First-principles data

| compound | system | method | result |
|---|---|---|---|
| gaseous GeHMe⁻ | doublet, anion of: hydrido(methyl)germanium | ωB97X-D3(BJ) | Ge–H interatomic distance (central atom to ligand) 1.622 Å; germanium–carbon distance 2.058 Å; angle between the Ge–C and Ge–H bonds 94 ° |
| gaseous GeH(NMe2)⁻ | doublet, anion of: (dimethylamido)hydridogermanium | ωB97X-D3(BJ) | Ge–H interatomic distance (central atom to ligand) 1.616 Å; germanium–nitrogen distance 1.934 Å; angle between the Ge–H and Ge–N bonds 93 ° |